formula  symmetry  system  method  theoretical HOMO-LUMO gap [eV]  net magnetic moment of the simulation cell (spin only) [Bohr magnetons]  maximum local spin moment [Bohr magnetons]
Li<sub>3</sub>TaO<sub>4</sub> (lithium orthotantalate)  No. 13  neutral Li vacancy (site 1 of 6), 48-atom supercell  DD-RSH-CAM  4.066  1  0.803
Ga<sub>5</sub>InP<sub>6</sub>  No. 25  neutral P on the Ga site (site 3 of 3), 24-atom supercell  r2SCAN0  0.729  0.000  0.000